| compound | space group | theory | incompressibility [GPa] | expt. |
|---|---|---|---|---|
| AgInSn2 | No. 123 | HISS | 50 | - |
| ScZrCu2 | No. 99 | HSE06 | 96 | - |
| Mn4Al3In | I4/mmm | PBEsol | 136 | - |
| RbZnAs | No. 194 | LDA | 39 | - |
| Ga5Al2NAs6 | No. 160 | PET-OMAD-S+D3(BJ) (machine-learned potential) | 77 | - |
| TiOs2Pb | Fm-3m | HISS | 264 | - |
| Hf3Zr3As3PN2 | Cm | PET-OMAD-S (machine-learned potential) | 154 | - |
| α-cristobalite germanium dioxide | No. 92 | PET-OMAD-S (machine-learned potential) | 19 | GeO2 (rutile structure, P42/mnm): bulk modulus 257.6 GPa (298 K, adiabatic) |